First-principles data

Zr₂Fe₃Si(10-10) (P6₃/mmc, No. 194), film thickness 8.5 Å by r2SCAN+rVV10 (remark: doubtful: it includes the strain energy of another functional's geometry) → specific surface energy 2.67 J/m2
Fe₂Co₅Si(100) (Pbam, No. 55), film thickness 7.2 Å by r2SCAN meta-GGA → specific surface energy 2.44 J/m2
ScPd₂Ga(10-10) (P6₃/mmc, No. 194), film thickness 3.7 Å by r2SCAN+SOC (remark: doubtful: it includes the strain energy of another functional's geometry) → specific surface energy 1.80 J/m2
La₅NiTe₂(100) (Pbam, No. 55), film thickness 12.1 Å by DFT (PBEsol) → specific surface energy 0.76 J/m2
CdSnZn₂Te₄(100) (I-4, No. 82), film thickness 16.3 Å by r2SCAN+rVV10 → specific surface energy 0.33 J/m2
SnTiO3 (P21/m), (010) surface, 5.6 Å film by PBEsol+U (remark: doubtful: it includes the strain energy of another functional's geometry) → specific surface energy 0.74 J/m2
Sr₂LaRh(11-20) (R3m, No. 160), film thickness 4.1 Å by r2SCAN+SOC (remark: doubtful: the cells may differ in a second way, such as a distortion that only some of them made, so their differences needn't come from the stated change) → specific surface energy 0.42 J/m2
Y6RhZn5 (Cmmm), (010) surface, 22.2 Å film by MACE-MPA-0 (machine-learned potential) → specific surface energy 0.97 J/m2